Ta₅N₆ in P6₃/mcm, No. 193 by vdW-DF-C09 (remark: doubtful: it includes the strain energy of another functional's geometry) -> enthalpy of formation -1.60 eV/atom